First-principles data

Formula	Symmetry	Case	Method	Result
GaAl4P2As3	I-4m2	[110] axis strained uniaxially by +1.5%	DFT (r2SCAN)	static permittivity 10.4
VTe2 (vanadium ditelluride)	P-3m1	-	hybrid DFT (HSE06)	density of states within about 0.2 eV of the Fermi level 0.407 states/eV per atom; spin polarisation near the Fermi level 44.43 %; largest spin moment on one atom 1.918 μB